First-principles data

According to r2SCAN+U linear response, Monte Carlo, cubic calcium cobalt iron oxide (Ca3Co3Fe2O12) in Ia-3d (transition: Curie) has a linear-response Curie temperature T_C of 770 K.
According to r2SCAN+rVV10, Cs2BeSiO4 in F-43m has a formation energy from the elements of -2.6 eV per atom.
At the the Bethe-Salpeter equation (on r2SCAN's bands, from HSE06's gap) level, rhombohedral lithium lead bromide (LiPbBr3) in R3c (gap: HSE06) shows an E_opt (lowest bright exciton, band gap from HSE06) of 3.75 eV.
According to DFT (r2SCAN), GdIr3BeB in P63/mmc has a computed energy gap of 0.0 eV.
At the r2SCAN+rVV10 level, orthorhombic GdO(OH) in Pmn21 shows a magnetic moment per atom of 0.0 μB/atom.
According to rev-vdW-DF2, orthorhombic Sn2SF2 in Imm2 has a mass per unit volume of 5.05 g cm⁻³ and a decomposition energy ΔE_d (compound minus competing phases) of 120 meV per atom.
According to DFT (r2SCAN), orthorhombic zirconium iron germanide (Zr3Fe2Ge3) in Cmcm has a mass per unit volume of 7.40 g cm⁻³, a decomposition energy ΔE_d (compound minus competing phases) of 50 meV per atom, a cohesive energy of 5.38 eV per atom and a total DOS at the Fermi energy of 0.35 per eV per atom.
According to r2SCAN+rVV10, rhombohedral ArCaCl2 in R-3m has a magnetic moment per atom of 0.0 μB/atom.